[r2SCAN+rVV10] KNaGa2Ti4O12 (001) (#11): semilocal IP = 5.15 eV, EA (semi-local DFT) = 1.60 eV